First-principles data

r2SCAN run on cementite-type Co3C finished: ρ_0λ = 12.5 10⁻¹⁶ Ω m², ρλ along the best axis = 11.7 10⁻¹⁶ Ω m², resistivity times electron mean free path along the axis where the product is largest = 14.1 10⁻¹⁶ Ω m², transport spin polarization (negative if minority spins dominate) = 54 %
r2SCAN run on YMn6Sn6 in P6/mmm finished: ρ_0λ = 18.0 10⁻¹⁶ Ω m², ρλ along the best axis = 15.5 10⁻¹⁶ Ω m², resistivity times electron mean free path along the axis where the product is largest = 26.6 10⁻¹⁶ Ω m², transport spin polarization (negative if minority spins dominate) = 43 %
PBEsol run on WZrSi in Pnma finished: ρ_0λ = 19.9 10⁻¹⁶ Ω m², ρλ along the best axis = 15.7 10⁻¹⁶ Ω m², resistivity times electron mean free path along the axis where the product is largest = 24.9 10⁻¹⁶ Ω m², transport spin polarization (negative if minority spins dominate) = 0.00 %
r2SCAN run on PtTi2N in Cmcm finished: ρ_0λ = 14.9 10⁻¹⁶ Ω m², ρλ along the best axis = 12.0 10⁻¹⁶ Ω m², resistivity times electron mean free path along the axis where the product is largest = 27.7 10⁻¹⁶ Ω m², transport spin polarization (negative if minority spins dominate) = 0.00 %